Simulation summary

With r2SCAN meta-GGA, we obtain for MgTiCu4Al2 (P4/mmm) a DOS at E_F of 0.26 per eV per atom.
With r2SCAN meta-GGA, we obtain for Ag9Ga2Sn (P4/mmm) a DOS at E_F of 0.31 per eV per atom.
With r2SCAN meta-GGA, we obtain for Nd5Mg41 (I4/m, tetragonal) a DOS at E_F of 0.32 per eV per atom.
With r2SCAN meta-GGA, we obtain for CrRh2Pd (P4/mmm) a DOS at E_F of 0.92 per eV per atom.
Calculations on TaRuGa (P-62m, hexagonal) with r2SCAN meta-GGA yield a DOS at E_F of 0.26 per eV per atom.
Calculations on Zr6AlP2 (P-62m, hexagonal) with r2SCAN meta-GGA yield a DOS at E_F of 0.27 per eV per atom.
Calculations on LaNi2P2 (P4/nmm, tetragonal) with r2SCAN meta-GGA yield a DOS at E_F of 0.40 per eV per atom.
With r2SCAN meta-GGA, we obtain for YAu5Al2 (Immm, orthorhombic) a DOS at E_F of 0.32 per eV per atom.
With r2SCAN+rVV10, we obtain for SrSnP (P4/nmm) a DOS at E_F of 0.27 per eV per atom.
With r2SCAN meta-GGA, we obtain for Rb4K3F8 (C2/m, monoclinic) a DOS at E_F of 1.00 per eV per atom.
With r2SCAN meta-GGA, we obtain for V3C2P (P63/mmc, hexagonal) a DOS at E_F of 0.67 per eV per atom.
With r2SCAN meta-GGA, we obtain for V (P63/mmc) a DOS at E_F of 0.60 per eV per atom.
Calculations on Pt14AuIn (Amm2, orthorhombic) with r2SCAN meta-GGA yield a DOS at E_F of 1.38 per eV per atom.
Calculations on Hf2Pt3Au3 (R32, rhombohedral) with r2SCAN meta-GGA yield a DOS at E_F of 0.41 per eV per atom.
With r2SCAN meta-GGA, we obtain for Ce3NiS6 (Cmc21, orthorhombic) a DOS at E_F of 1.41 per eV per atom.
With r2SCAN meta-GGA, we obtain for SrAgGaAl2 (Imm2, orthorhombic) a DOS at E_F of 0.34 per eV per atom.
With r2SCAN meta-GGA, we obtain for Ti3Mn2Pd (P4/mmm, tetragonal) a DOS at E_F of 0.25 per eV per atom.
Calculations on LaIrZn (Pnma) with r2SCAN meta-GGA yield a DOS at E_F of 0.50 per eV per atom.
With r2SCAN meta-GGA, we obtain for molybdenum disilicide (Pnma, orthorhombic) a DOS at E_F of 0.075 per eV per atom.
With r2SCAN meta-GGA, we obtain for Sr2NiGa3Ge4 (P-4m2, tetragonal) a DOS at E_F of 0.32 per eV per atom.
Calculations on Co4Ga (I4/m, tetragonal) with r2SCAN meta-GGA yield a DOS at E_F of 0.68 per eV per atom.
Calculations on CrRuIr2 (Pmm2, orthorhombic) with r2SCAN meta-GGA yield a DOS at E_F of 0.55 per eV per atom.
With r2SCAN+rVV10, we obtain for AgPd2Te4 (Fd-3m) a DOS at E_F of 0.59 per eV per atom.
With r2SCAN meta-GGA, we obtain for Fe3Ni3Ga2 (Pmmm, orthorhombic) a DOS at E_F of 0.44 per eV per atom.